DFT results

ringwoodite (Mg$_{2}$SiO$_{4}$) by r²SCAN → electron band mass 0.41 m_0
Al1 La1 O3 (I4/mcm, No. 140) by r²SCAN → electron band mass 0.59 m_0
Cs1 Cu2 I4 K1 (I222, No. 23) by r2SCAN+rVV10 → electron band mass 2.10 m_0
Br5 Mg1 Mn1 Na1 (C2/c, No. 15) by r2SCAN+U+rVV10 → electron band mass 0.41 m_0
RbLu(SeO4)2 (P-3) by r²SCAN → electron band mass 0.61 m_0
Rb2SrU2S7 (I4/mmm) by r2SCAN+rVV10 → electron band mass 7.00 m_0
Ba1 Np2 O7 Rb2 (I4/mmm, No. 139) by r²SCAN → electron band mass 6.10 m_0
Ca1 O4 Sr3 (Pm$\bar{3}$m, No. 221) by r²SCAN → electron band mass 0.54 m_0
Cl4 Fr2 Mn1 (I4/mmm, No. 139) by r2SCAN+U+rVV10 → electron band mass 0.39 m_0
C8H6ClF3N2O4 (P-1) by r2SCAN+rVV10 → electron band mass 10.00 m_0
Br3 Cd1 P1 Zn2 (Pm, No. 6) by r2SCAN+rVV10 → electron band mass 0.26 m_0
Ca1 Cs4 F12 Ni3 (R$\bar{3}$m, No. 166) by r2SCAN+U → electron band mass 46.00 m_0
Ba1 H4 O4 P2 (Ccce, No. 68) by r2SCAN+rVV10 → electron band mass 0.78 m_0
K6 Mn1 Te4 (P6$_{3}$mc, No. 186) by r2SCAN+rVV10 → electron band mass 0.43 m_0
C$_{12}$H$_{6}$N$_{4}$O$_{2}$S$_{2}$ (P2$_{1}$/c, No. 14) by r2SCAN+rVV10 → electron band mass 5.50 m_0
ZnRh$_{2}$O$_{4}$ spinel by r²SCAN → electron band mass 0.59 m_0
Ba2 Br1 H1 O1 (Cmme, No. 67) by r2SCAN+rVV10 → electron band mass 0.78 m_0
C$_{21}$H$_{30}$AgF$_{6}$Sb (R3, No. 146) by r2SCAN+rVV10 → electron band mass 3.50 m_0
Cu1 Na1 S3 Zr1 (Cmcm, No. 63) by r²SCAN → electron band mass 0.82 m_0
Pb3(B3O7)(NO3) (Pnma) by r²SCAN → electron band mass 4.70 m_0
Cs1 Li1 Pb1 S2 (C2/m, No. 12) by r2SCAN+rVV10 → electron band mass 0.51 m_0
Na2Er2B2TeO10 (P21/c) by r²SCAN → electron band mass 0.70 m_0
Ag1 F6 K1 Rb1 (Cm, No. 8) by r²SCAN → electron band mass 5.10 m_0
Cs1 Np1 O8 V2 (C2/m, No. 12) by r²SCAN → electron band mass 3.00 m_0
SrErInCl6 (P-31c) by r2SCAN+rVV10 → electron band mass 1.70 m_0
La5Ge3N9 (Aea2) by r²SCAN → electron band mass 2.10 m_0
Ba1 S8 Si2 Y2 (Cc, No. 9) by r²SCAN → electron band mass 4.10 m_0
K2 O4 Pd1 Pt1 (Amm2, No. 38) by r²SCAN → electron band mass 26.00 m_0
Cl2 Fr1 I1 (R$\bar{3}$m, No. 166) by r2SCAN+rVV10 → electron band mass 1.00 m_0
Al1 Rh1 Se3 (Pnma, No. 62) by r²SCAN → electron band mass 1.00 m_0
CsRh2F7 (C2/c) by r²SCAN → electron band mass 4.10 m_0
Na2LiRhO4 (P2/m) by r²SCAN → electron band mass 13.00 m_0